{"compound": "tetragonal Pd₃Ni", "space_group": "I4/mmm", "method": "r2SCAN meta-GGA", "absorption cross section per unit volume of a small sphere in water from 400 to 700 nm [μm²/μm³]": 15, "absorption cross section per unit volume of a small sphere in water from 700 to 1350 nm [μm²/μm³]": 2.8}
{"compound": "rhombohedral Ni₇P₃", "space_group": "R-3", "method": "r2SCAN meta-GGA", "real part of the relative permittivity at 633 nm": -3.4, "ε″(633 nm)": 16}